Formula & Symmetry & Case & Functional & Mean density of states in a window of roughly ±0.2 eV centred on E_F [states/eV per atom] \\
\hline
NbSe4Sn & No. 12 & freestanding sheet, layer count 2 & r2SCAN+D3(BJ) & 0.431 \\